Simulation summary

When the gas-phase dissociative ionization e⁻ + TiF4(thf) → TiF4 + THF⁺ + 2 e⁻ (thf: tetrahydrofuran) is calculated with r²SCAN-D4//ωB97X-D3(BJ) (remark: not checked against measurements), the thermochemical reaction threshold ΔE(0 K) is 9.65 eV.

We ran B2GP-PLYP-D3(BJ)//ωB97X-D3(BJ) on the gas-phase dissociative ionization e⁻ + AlH(NCO) → Al(NCO) + H⁺ + 2 e⁻ (remark: not checked against measurements) and found that its thermochemical reaction threshold ΔE(0 K) is 15.12 eV.

We ran r²SCAN-D4//ωB97X-D3(BJ) on the gas-phase dissociative electron attachment e⁻ + RuH2 → RuH⁻ + H (remark: not checked against measurements) and found that its thermochemical reaction threshold ΔE(0 K) is 1.94 eV.

We ran PBE0-D3(BJ)//ωB97X-D3(BJ) on the gas-phase dissociative ionization e⁻ + GaMe3 → GaMe2 + CH3⁺ + 2 e⁻ (remark: not checked against measurements) and found that its thermochemical reaction threshold ΔE(0 K) is 13.12 eV.

When the gas-phase dissociative ionization e⁻ + SiF3(NMe2) → SiF3⁺ + NMe2 + 2 e⁻ is calculated with r²SCAN-D4//ωB97X-D3(BJ) (remark: not checked against measurements), the thermochemical reaction threshold ΔE(0 K) is 13.42 eV.

We ran r²SCAN-D4//ωB97X-D3(BJ) on the reaction InCl(AsH3)(g) + e⁻ → InCl(g) + AsH3⁺(g) + 2e⁻ (remark: not checked against measurements) and found that its thermochemical reaction threshold ΔE(0 K) is 9.88 eV.

When the gas-phase dissociative electron attachment e⁻ + LaF → La⁻ + F is calculated with r²SCAN-D4//ωB97X-D3(BJ) (remark: not checked against measurements; an atom's spin-orbit lowering may be too small), the thermochemical reaction threshold ΔE(0 K) is 6.20 eV.

We ran B2GP-PLYP-D3(BJ)//ωB97X-D3(BJ) on the polar dissociation of an isolated TaS2 molecule to TaS⁺ and S⁻ by electron impact (remark: not checked against measurements; a ground state's spin is unsure) and found that its thermochemical reaction threshold ΔE(0 K) is 10.85 eV.

We ran CCSD(T)//ωB97X-D3(BJ) on the gas-phase dissociative ionization e⁻ + SiMe2(NC4H8) → SiMe2 + NC4H8⁺ (rearranged) + 2 e⁻ (ligand: pyrrolidino) (remark: not checked against measurements) and found that its thermochemical reaction threshold ΔE(0 K) is 8.11 eV.

When the gas-phase electron-impact dissociative ionization CHF2I + e⁻ → H⁺ + CF2I + 2e⁻ is calculated with ωB97M-V//ωB97X-D3(BJ), the thermochemical reaction threshold ΔE(0 K) is 17.63 eV.

We ran ωB97M-V//ωB97X-D3(BJ) on the gas-phase dissociative electron attachment e⁻ + Ir(EtCp)(C2H4) → Ir(C2H4)⁻ + EtCp (remark: not checked against measurements; a ground state's spin is unsure; spin-contaminated) and found that its thermochemical reaction threshold ΔE(0 K) is 3.46 eV.

When the gas-phase ion-pair formation e⁻ + SiMe3(NC4H8) → SiMe3⁻ + NC4H8⁺ (rearranged) + e⁻ (ligand: pyrrolidino) is calculated with B2GP-PLYP-D3(BJ)//ωB97X-D3(BJ) (remark: not checked against measurements), the thermochemical reaction threshold ΔE(0 K) is 8.45 eV.

When the gas-phase dissociative ionization e⁻ + AlMe2F → AlMe2⁺ + F + 2 e⁻ is calculated with PBE0-D3(BJ)//ωB97X-D3(BJ) (remark: not checked against measurements), the thermochemical reaction threshold ΔE(0 K) is 12.85 eV.

We ran r²SCAN-D4//ωB97X-D3(BJ) on the gas-phase dissociative ionization e⁻ + SnEt2Cl2 → SnEtCl2⁺ + C2H5 + 2 e⁻ (remark: not checked against measurements) and found that its thermochemical reaction threshold ΔE(0 K) is 10.09 eV.

We ran PBE0-D3(BJ)//ωB97X-D3(BJ) on the gas-phase ion-pair formation e⁻ + In(SiMe3)Cl2 → InCl2⁻ + SiMe3⁺ + e⁻ (remark: not checked against measurements) and found that its thermochemical reaction threshold ΔE(0 K) is 5.78 eV.

When the gas-phase electron-impact dissociative ionization MoOCl(NH2) + e⁻ → O⁺ + MoCl(NH2) + 2e⁻ is calculated with CCSD(T)//ωB97X-D3(BJ) (remark: not checked against measurements; some of this molecule's thresholds have a large triples correction; a ground state's spin is unsure), the thermochemical reaction threshold ΔE(0 K) is 20.10 eV.

We ran B2GP-PLYP-D3(BJ)//ωB97X-D3(BJ) on the gas-phase dissociative electron attachment e⁻ + ZrCp(NMe2)2 → Zr(NMe2)2⁻ + Cp (remark: not checked against measurements; spin-contaminated) and found that its thermochemical reaction threshold ΔE(0 K) is 4.33 eV.

When the gas-phase dissociative electron attachment e⁻ + Al(MeCp)Me → AlMe + MeCp⁻ is calculated with CCSD(T)//ωB97X-D3(BJ) (remark: not checked against measurements), the thermochemical reaction threshold ΔE(0 K) is 0.25 eV.

When electron-impact dissociative attachment of InHBr2 gas forming InHBr and Br⁻ is calculated with CCSD(T)//ωB97X-D3(BJ) (remark: not checked against measurements), the thermochemical reaction threshold ΔE(0 K) is 0.13 eV.

When the gas-phase dissociative ionization e⁻ + SiEt(OMe) → SiEt⁺ + OCH3 + 2 e⁻ is calculated with ωB97M-V//ωB97X-D3(BJ) (remark: not checked against measurements), the thermochemical reaction threshold ΔE(0 K) is 11.29 eV.

We ran PBE0-D3(BJ)//ωB97X-D3(BJ) on the gas-phase DEA channel SiH(NH2)2 + e⁻ → SiH(NH2)⁻ + NH2 (remark: not checked against measurements) and found that its thermochemical reaction threshold ΔE(0 K) is 2.80 eV.

We ran r²SCAN-D4//ωB97X-D3(BJ) on the gas-phase dissociative electron attachment e⁻ + SiCl3(OtBu) → SiCl3⁻ + OtBu (remark: not checked against measurements) and found that its thermochemical reaction threshold ΔE(0 K) is 2.06 eV.

We ran PBE0-D3(BJ)//ωB97X-D3(BJ) on the gas-phase ion-pair formation e⁻ + GeMeF2 → GeMeF⁺ + F⁻ + e⁻ (remark: not checked against measurements) and found that its thermochemical reaction threshold ΔE(0 K) is 9.56 eV.

When electron-impact dissociative attachment of ScCl3(AsH3) gas forming ScCl2(AsH3) and Cl⁻ is calculated with ωB97M-V//ωB97X-D3(BJ) (remark: not checked against measurements; unsure, as CCSD(T) disagrees), the thermochemical reaction threshold ΔE(0 K) is 1.58 eV.